First-principles data

compound  system  functional  remark  result
2H-WSe$_{2}$  O replacing Se paired with P replacing Se, 2H polytype, at the measured lattice, charge -1, atom: W with 1 O at 2.07 Å, 1 P at 2.44 Å and 4 Se at 2.52 to 2.56 Å, 2.1 Å from the defect  HSE06 ΔSCF on r²SCAN geometries  such values missed their lab check, which had only other elements  W 4f core-electron binding energy shift (ΔCEBE) relative to the pristine lattice -0.32 eV
amorphous SiO2 with 4.1 OH per nm²  reaction O-H* + HfCl4 → O-HfCl3* + HCl at a full inhibitor layer of butanoic acid (bound by nPrCOOH + OH* → C4H7O2* + H2O; 3.4 per nm²), less one molecule per cell,, 1.45 nm² cell  optB88-vdW//r²SCAN+rVV10  not checked against measurements; one patch of a glass that a learned potential made; the separated products may be too high; the slab has a lower form  ΔE, separated reactants → separated products -0.64 eV
amorphous In-Ga oxide (In:Ga = 1:1)  In atom (bonded to 6 O at 2.11 to 2.29 Å), defect-free, quenched sample 4  HSE06 on r²SCAN geometries  such values missed their lab check, which had only other elements; a learned potential made the glass; the sign means little, as η is near 1  indium-115 quadrupolar coupling C_Q -183 MHz
diamond cubic Si  substitutional Sb impurity paired with a substitutional Zn impurity, charge 0, spin 1/2, about Cs symmetry, nucleus: Zn with 3 Si at 2.32 to 2.40 Å and 1 Sb at 2.57 Å, part of the defect, 2.39 Å from the atom with the most spin  DD-PBE0 on HSE06 geometries  probably depends on the cell's size  ⁶⁷Zn electric quadrupole coupling e²qQ/h -25.1 MHz; integrated spin magnetization in the atom's Voronoi volume 0.102 electrons
amorphous multicomponent oxide with In, Ga and Zn cations in a mole ratio of 3:1:1  O atom (bonded to 2 In and 1 Ga; 3.35 Å from the defect) at an O vacancy (charge +2; the missing O was bonded to 3 In; nearest metals In at 2.1 Å, In at 2.2 Å, In at 2.3 Å, In at 3.2 Å and In at 3.3 Å)  HSE06 on r²SCAN geometries  such values missed their lab check; a learned potential made the glass; the sign means little, as η is near 1  ¹⁷O QCC (C_Q) 2.69 MHz
Cu diffusion along the symmetric tilt grain boundary of hcp Ru with boundary plane (11$\bar{2}$3) and tilt axis [1$\bar{1}$00]  -  PBEsol  the same calculation in r2SCAN missed its lab check  energy of the segregated solute minus that at its most stable site in bulk Ru -0.67 eV
H_i point defect near the interface of a-Al$_{2}$O$_{3}$ on a-InGa$_{3}$Zn$_{2}$O$_{8}$  1.9 Å into the amorphous Al2O3 from interface 1, bonded to 1 O at charge +1, bonded to 1 Ga at charge -1  HSE06  one site in one model; its depth differs with its charge  net magnetic moment (spin only) in charge state -1 0.00 μ_B; shortest bond distance from the H atom, to a neighbouring Ga, charge state -1 1.502 Å; intrinsic atomic orbital (IAO) partial charge of H in charge state -1 -0.12 e
free-standing HfO$_{2}$ slab (parent phase: polar orthorhombic Pca21, orientation: (010), cation layers: 8)  polar axis c, with 2 × (O replaced by 2 F) on each face per 26 Å² cell  r²SCAN+rVV10  not checked against measurements  surface relaxation of the metal-layer spacing d_1,2 compared with the bulk crystal (first layer outermost, mean of both surfaces) 9.1 %; surface relaxation of the metal-layer spacing d_2,3 compared with the bulk crystal (first layer outermost, mean of both surfaces) -1.3 %; surface relaxation of the metal-layer spacing d_3,4 compared with the bulk crystal (first layer outermost, mean of both surfaces) 1.1 %; surface relaxation of the metal-layer spacing d_4,5 compared with the bulk crystal (first layer outermost, mean of both surfaces) -0.2 %
Si(001)-(2×1):H with one P atom immediately below the reaction site, which is itself not part of the H coverage  reaction Ge2H6(g) → GeH3* + GeH3* (dissociative adsorption) at the two atoms of one dimer (bare Si and bare Si), 2.36 nm² cell  transition-state theory on HSE06-D3(BJ)//r²SCAN+rVV10  r2SCAN+rVV10 missed its lab check on barriers; a lower path may exist  log10 of the rate constant in s⁻¹ from the adsorbed state at 800 °C 9.6; log10 of the rate constant in s⁻¹ from the adsorbed state at 1000 °C 10.1
Be-doped rocksalt Al$_{0.75}$Sc$_{0.25}$N with 12.5% cation substitution and charge-compensating vacancies on 4.17% of the nitrogen sites  stress-free, one quasi-random Al30Sc12Be6N46 cell  HSE06 on r²SCAN+rVV10 geometries  not checked against measurements  valence band top measured from that of the wurtzite phase, using anion alignment 0.68 eV; CBM offset from the wurtzite phase with alignment at the anions 0.18 eV
β-Si$_{3}$N$_{4}$  Ca replacing Si, charge -2, no free-carrier scattering, 1e20 defects/cm³, 300 K, relaxation-time approximation  r²SCAN + T-matrix and Boltzmann transport  this method missed its lab check on dopants that give free carriers; the defect's scattering is probably a little low; this method makes the pure crystal's conductivity far too high  vibrational frequency below which modes carry 50% of the phonon heat flux 3.4 THz; MFP below which phonons contribute 50% of the lattice thermal conductivity 91 nm
Ti(NH$_{2}$)Br$_{4}$* → Ti(NH)Br$_{4}$* + H* on N/Ti-terminated TiN(100)  -  RPBE//rev-vdW-DF2  -  reaction barrier measured from the adsorbed reactant 1.35 eV
amorphous multicomponent oxide with In, Ga and Zn cations in a mole ratio of 4:2:3  O atom (bonded to 3 In and 1 Ga at 1.86 to 2.40 Å), defect-free, quenched sample 2  r²SCAN with semicore states  such values missed their lab check; a learned potential made the glass  ¹⁷O QCC (C_Q) 2.78 MHz
the reaction BH2Cl* → BHCl* + H* on Cu(111)  -  rev-vdW-DF2  not checked against measurements  reaction energy relative to isolated adsorbed species, without coadsorbate interactions 0.31 eV
bare Mo(110)  reaction [C5H14NSi]* + Hf(NMe2)4 → NMe2* + [C5H14NSi]Hf(NMe2)3* (Hf(NMe2)4 = tetrakis(dimethylamido)hafnium) at a full inhibitor layer of (dimethylamino)trimethylsilane (bound by SiMe3(NMe2) → SiC5H14N* + ½ H2; 2.0 per nm²), 1.54 nm² cell, gas at 10 Pa  transition-state theory on optB88-vdW//r²SCAN+rVV10  not checked against measurements; with estimated vibrations  log10 of the forward rate constant from the adsorbed state (s⁻¹) at 250 °C -14.4
reaction CuI* + H* → Cu* + HI* on Al-terminated θ-CuAl2(001)  -  harmonic transition-state theory on rev-vdW-DF2  this method missed its lab check on barriers; the surface itself rearranges; a lower path, on which other bonds change too, may exist; only an estimate, as no saddle converged  log10 of the site-normalized backward rate constant in s⁻¹ at unit coverages, 300 °C 11.7